La2FeZnO6 (R-3), at 20 GPa by PBEsol -> lattice constant a 5.334 Å, lattice constant c 12.69 Å, density 7.887 g/cm³, mean distance to the nearest neighbour 1.949 Å, shortest distance from La to its first shell of neighbours 2.382 Å, longest distance from La to its first shell of neighbours 2.649 Å
trigonal CaMg2Te3 (calcium magnesium telluride) (No. 164) by WC (remark: doubtful: it includes the strain energy of another functional's geometry) -> energy of formation -1.10 eV per atom
tetragonal Au2MnGeS4 (No. 82) by HISS -> net moment 0.00 μB per atom
MnPtNi4 (Cmmm), -0.75% uniaxial strain along [100] by r2SCAN+rVV10 -> net moment 1.17 μB per atom
triclinic ordered BaSn0.75Ge0.25O3 (No. 1) by r2SCAN -> volume 18.2 Å³ per atom
CdZn3Se2Te2 (Pm) by SOGGA -> mean electron mass 0.08 electron masses
Sr2NiAu3Zn4 (Amm2) by r2SCAN -> density 8.861 g/cm³, mean distance to the nearest neighbour 2.636 Å, lattice constant a 6.121 Å, lattice constant b 6.040 Å, lattice constant c 11.01 Å, mean distance from Au to its 5 nearest neighbours 2.659 Å
hexagonal AlB2 (aluminum diboride) (No. 191) by HSE06 -> volume 8.5 Å³ per atom
hexagonal AgPdH3 (silver palladium hydride) (No. 194) by r2SCAN -> density of states within about 0.2 eV of the Fermi level 0.128 states/eV per atom
tetragonal Fr3LuF6 (francium lutetium fluoride) (No. 87) by r2SCAN+D3(BJ) -> mean electron mass 0.40 electron masses
orthorhombic intermetallic W3Al5 (No. 47), in the unit cell of Nb3Al5 by rev-vdW-DF2 -> density of states within about 0.2 eV of the Fermi level 0.710 states/eV per atom
ZnWN2 (P63mc) by r2SCAN -> density of states within about 0.2 eV of the Fermi level 0.022 states/eV per atom
tetragonal CdZnGeSe4 (No. 82), uniaxial strain ∥ [100]: -2.4% by r2SCAN -> lowest optical phonon at the zone centre (negative if imaginary) 62.96 cm⁻¹, mean electronic relative permittivity 6.955, long-wavelength refractive index (mean over directions) 2.637
trigonal CdGa2GeO6 (No. 164) by SevenNet-l3i5+D3(BJ) (machine-learned potential) -> shear modulus (Hill average) 36.17 GPa, Young's modulus (Hill average) 94.61 GPa, elastic constant C11 209.1 GPa, elastic constant C12 112.7 GPa, elastic constant C13 41.78 GPa, elastic constant C33 72.26 GPa
orthorhombic V2TiWS8 (vanadium titanium tungsten sulfide) (No. 25) by HSE06+D3(BJ) -> volume 16.7 Å³ per atom
tetragonal intermetallic WRu2Co (No. 123) by PBEsol -> resistivity times mean free path, ρλ (mean over directions) 7.202 10⁻¹⁶ Ω m², resistivity times mean free path, ρλ (in the basal plane) 6.867 10⁻¹⁶ Ω m², resistivity times mean free path, ρλ (along c) 7.983 10⁻¹⁶ Ω m², Poisson's ratio (Hill average) 0.274, longitudinal speed of sound in a polycrystal 6.293 km/s, transverse speed of sound in a polycrystal 3.513 km/s
tetragonal intermetallic AuInSn2 (No. 123) by PET-OMat-S (machine-learned potential) -> energy of formation -0.08 eV per atom
C11b Zr2Pd, under +4.5% shear between [110] and [001] by PBEsol -> lowest optical phonon at the zone centre (negative if imaginary) 108.7 cm⁻¹
C54 NbSi2 (Fddd) by MACE-MPA-0 (machine-learned potential) (remark: without LO-TO splitting) -> top optical phonon 358 cm⁻¹
cubic intermetallic Ir2TiGa (No. 225) by rSCAN -> volume 14.4 Å³ per atom
tetragonal Au4BP (No. 123) by PBEsol -> density of states within about 0.2 eV of the Fermi level 0.449 states/eV per atom, Drude plasma energy (mean over directions) 6.666 eV, Drude plasma energy (in the basal plane) 6.476 eV, Drude plasma energy (along c) 7.029 eV, resistivity times mean free path, ρλ (mean over directions) 9.167 10⁻¹⁶ Ω m², resistivity times mean free path, ρλ (in the basal plane) 9.387 10⁻¹⁶ Ω m²
tetragonal intermetallic MnRh4 (No. 87) by PBEsol (remark: not the ground state) -> density of states within about 0.2 eV of the Fermi level 1.145 states/eV per atom, spin polarisation near the Fermi level 27.10 %, shear modulus (Hill average) 141.7 GPa, Young's modulus (Hill average) 356.3 GPa, elastic constant C11 409.8 GPa, elastic constant C12 152.8 GPa
tetragonal InAl2N3 (indium aluminum nitride) (No. 119), uniaxially strained by +3% along [110], zero transverse strain by r2SCAN -> mean distance to the nearest neighbour 1.965 Å, shortest distance from Al to its first shell of neighbours 1.925 Å, longest distance from Al to its first shell of neighbours 1.937 Å
tetragonal Ga4CO4 (No. 82) by GFN1-xTB (tight binding) -> volume 14.1 Å³ per atom
cubic In2MnCdF6 (indium manganese cadmium fluoride) (No. 225), in the unit cell of In2MnZnF6 by HSE06 -> lowest optical phonon at the zone centre (negative if imaginary) -86.67 cm⁻¹
rhombohedral NaBa2AgBr6 (sodium barium silver bromide) (No. 146), P = 0.5 GPa by PBEsol -> volume 32.5 Å³ per atom
orthorhombic intermetallic ZrPb2 (No. 63) by SOGGA -> volume 24.3 Å³ per atom
cubic In4As3Bi (No. 215) by AM05 -> volume 30.7 Å³ per atom
cubic Ca2AuAs (calcium gold arsenide) (No. 225) by r2SCAN (remark: without LO-TO splitting) -> top optical phonon 193 cm⁻¹
tetragonal intermetallic Hf2NbAl (No. 123) by r2SCAN -> density of states within about 0.2 eV of the Fermi level 1.112 states/eV per atom, mean Fermi velocity 2.808 10⁵ m/s, Drude plasma energy (mean over directions) 4.074 eV, Drude plasma energy (in the basal plane) 3.628 eV, Drude plasma energy (along c) 4.844 eV, resistivity times mean free path, ρλ (mean over directions) 10.26 10⁻¹⁶ Ω m²
V2In (I4/mmm), -1% biaxial strain in the (001) plane by r2SCAN -> lowest optical phonon at the zone centre (negative if imaginary) 165.8 cm⁻¹
orthorhombic K4IBrCl2F4 (No. 38), -4.5% equibiaxial strain in (001), other strain components zero by GAM -> calculated band gap 1.83 eV